Within r2SCAN + spin-orbit coupling, elpasolite K₂LiScF₆ [Fm-3m] is found to have a spin splitting ΔEVB of 0.00 meV, a valence-band spin-splitting coefficient α of 0.00 eV Å, a ΔSO (conduction band) of 0.024 eV, a SOC-induced conduction-band spin splitting of 0.00 meV and a SOC-induced spin-splitting parameter α (conduction band) of 0.00 eV Å.